At the HSE06 level, NaCaUBr6 (P-31c) shows a highest U on-site moment magnitude within atom-centered spheres of 2.79 μB.

According to HSE06, Li4CrRhO6 (P1) has a highest Cr on-site moment magnitude within atom-centered spheres of 1.70 μB and a highest Rh on-site moment magnitude within atom-centered spheres of 0.57 μB.